r2SCAN+U fit to orders gives VClF2 [Cc] (transition: Curie) a Weiss constant from a fit to ordered spin states of 83 K, a magnon bandwidth W from a fit to the energies of magnetic configurations of 43 meV and a spin-wave stiffness D from energy mapping of 37 meV Å². HSE06 gives cubic HfO2 [Fm-3m] a ΔHf of -3.6 eV/atom. In the lab, HfO2 (phase not stated) shows a formation enthalpy of -1120 kJ/mol (298 K). HSEsol predicts that CsTlTiO3 [Cmcm] has a computed band-gap energy of 4.0 eV. the RPA on formation and cohesion (on PBEsol's orbitals) gives La2InAs [Cmcm] (remark: from fcc In and grey As) a formation energy E_f at the RPA level of -1.06 eV/atom. r2SCAN gives PdBi [I41/amd] a magnetization M of 0.0 μB per atom. PBEsol, harmonic gives caesium tetrafluoroaluminate [P4/mmm] a lowest zone-centre optic phonon wavenumber calculated with PBEsol (negative when imaginary) of 80 cm-1, an ω_max(Γ) (PBEsol, no NAC) of 667 cm-1, a lowest phonon frequency at cell-doubling q-points (PBEsol, negative if imaginary) of -29 cm-1, a largest imaginary phonon frequency from PBEsol (shown as negative, 0 if none) of -29 cm-1 and a highest phonon frequency calculated with PBEsol of 765 cm-1. r2SCAN gives K3NdIr2O9 [P-3m1] (remark: 4f moments left out) a highest magnetic moment on any atom of 0.88 μB, a magnetization of 0.00 T and a FM stabilisation energy against the most favourable competing order of -208 meV per magnetic atom. PBEsol+DMFT at 600 K with a fixed double counting gives Ti3Fe4Ge4 [Immm] (double counting: fixed, kelvin: 600) a magnetic-ion share of the DMFT DOS at the gap edge where that share is smaller (0 if gapless or if a wide band sets the gap) of 0.0 %. PBEsol gives Sm3CSb [Pm-3m] a ΔHf of -0.6 eV/atom. HSEsol predicts that RaMgI4 [I41/a] has an average volume per atom of 43 Å³/atom. r2SCAN predicts that pyrite-type zinc diselenide has a density ρ of 5.91 g/cc, an energy above the convex hull of competing phases of 135 meV/atom and a cohesive energy of 2.61 eV/atom. r2SCAN+U gives CuMn2F6 [Cmc21] a highest magnetic moment on any atom of 4.34 μB, a magnetization of 0.00 T and a FM stabilisation energy against the most favourable competing order of -24 meV per magnetic atom.